{"formula": "Au6 Ca1 Zn6", "sg": "P6/mmm, no. 191", "case": "neutral point defect H_i, 39-atom simulation cell, with respect to the elemental phases", "xc": "PBEsol", "formation energy [eV]": 0.52}
{"formula": "Se3 Si1 Y4", "sg": "I4/mmm, no. 139", "case": "neutral point defect Si_Se (site 2 of 2), 32-atom simulation cell, with respect to the elemental phases", "xc": "OFR2", "remark": "doubtful: it includes the strain energy of another functional's geometry", "formation energy [eV]": 1.86}